With r2SCAN+DMFT at 600 K with J = 0.6 eV and a fixed double counting, paramagnetic, we obtain for VCrRu<sub>2</sub> (space group Fm-3m) (j: 0.6, double counting: fixed, bands: r2scan, kelvin: 600) a DMFT spectral gap in the paramagnetic state of 0.0 eV, a DMFT long-time local moment along one axis in the paramagnetic state, maximum over sites of 1.62 Bohr magnetons and a maximum instantaneous local moment along a single axis (DMFT) of 2.48 Bohr magnetons.
With r2SCAN+rVV10, we obtain for NiAs<sub>2</sub>S<sub>4</sub> (space group P2<sub>1</sub>/c) a volumetric mass density of 3.84 g cm⁻³, an energy above the lowest-energy combination of other phases of 136 meV per atom and a cohesive energy per atom of 3.49 eV atom⁻¹.
Calculations on the SrFeAlTiN<sub>2</sub>(001) surface (space group P2<sub>1</sub>/m) with PBEsol yield a surface energy γ of 1.4 J m-2.
Calculations on CaSn(CO<sub>3</sub>)<sub>2</sub> (space group P-1) with r2SCAN yield a volumetric mass density of 3.51 g cm⁻³ and a cohesive energy per atom of 5.66 eV atom⁻¹.